Simulation summary

Crystal  Case  Theory  Remark  Specific resistance [fΩ m²]  Electron reflection coefficient R (mean) [%]  Ballistic Landauer conductance per unit area [×10¹⁵ S/m²]
fcc Rh(111) / ~10 Å melt-quenched W₂N / fcc Rh(111) junction  the lowest in energy of 3 small samples, listed from the bottom up, close-packed rows parallel, the two leads aligned  r2SCAN + Landauer transport  this method missed its lab check on sharp joins of pure metals; a learned potential made the glass; it has moments that may be an artifact  2.75  85.9  0.3121
Σ13 (31-40)[0001] symmetric tilt grain boundary in AlB2-type TiB2  -  r2SCAN + Landauer transport  this method missed its lab check on pure metals' clean boundaries  2.71  48.6  0.1794